DFT results

When a (20-1) slab of Zr2FeSi2 (C2/m, monoclinic) is calculated with RPBE, the ΔE_H (RPBE) is -0.42 eV, the E_ads of OH (RPBE) is -1.48 eV and the RPBE adsorption energy of H relative to that of OH is 1.06 eV.
When the (120) surface of Ag3AsSe4 (Pmn21) is calculated with r²SCAN+rVV10 (remark: perhaps lowered by a distortion), the E_surf is 0.33 J m-2.